Computed values

- 4H-SiC, Fe_C defect, 4H, Fe_C(k), q = 0, relaxed to an off-site Fe_i–V_C-like geometry: r²SCAN distance from Fe to Si (the 4th nearest Si among the neighbors of Fe and of its starting site) 2.70 Å, stretching force constant between Fe and Si (the 4th nearest Si among the neighbors of Fe and of its starting site) -2.9 eV/Å²